Simulation summary

Ca2AuO2Br (R-3m) by LDA => mean electron mass 0.53 m_e
CaHgO$_2$ (P6$_3$/mmc) by r2SCAN => mean electron mass 0.59 m_e
SrSiAs2 (I-42d) by PBEsol => mean electron mass 0.38 m_e
NaLiSrSiO$_4$ (I-4) by HSE06 => mean electron mass 0.45 m_e
HfPt$_2$Se$_6$ (R-3) by vdW-DF3-opt2 => mean electron mass 0.60 m_e
SrCaB$_4$C$_4$ (I422) by r2SCAN => mean electron mass 0.79 m_e
HIrS$_2$ (P3m1) by TASK => mean electron mass 0.55 m_e
Mg$_2$GeSiP$_4$ (I-4) by PBEsol+U => mean electron mass 0.39 m_e
Rb$_3$NbSe$_3$Te (R3m) by LDA => mean electron mass 1.19 m_e
ScWN$_3$ (Pmc2$_1$) by r2SCAN => mean electron mass 0.60 m_e
InAl$_4$P$_4$As (R3m) by AM05 => mean electron mass 0.33 m_e
NbBiO$_5$ (P4/n) by LDA (remark: doubtful: the gap is so narrow that the bands may be inverted) => mean electron mass 0.44 m_e
BaSn$_2$I$_6$ (R-3m) by r2SCAN => mean electron mass 0.39 m_e
Ga$_3$InAsSb$_2$P (Pm) by HSE06 => mean electron mass 0.05 m_e
ScIn3O6 (Pmn21) by vdW-DF2 => mean electron mass 0.18 m_e
Ga$_2$TeSe (R3m) by r2SCAN+D3(BJ) (remark: doubtful) => mean electron mass 0.14 m_e